Cl on S's site beside Cl on S's site across the layer in free-standing monolayer 2H-MoS2 by rev-vdW-DF2 => lowest-energy charge state for a mid-gap Fermi level 1 e